Simulation summary

At the HSE12s level, a neutral Ir vacancy defect (Vac_Ir) (site 2 of 2) in hexagonal MoIr6Rh (space group P-6m2, hexagonal) (24-atom cell) shows an electronic density of states near the Fermi level (within about 0.4 eV) of 0.764 states/eV per atom.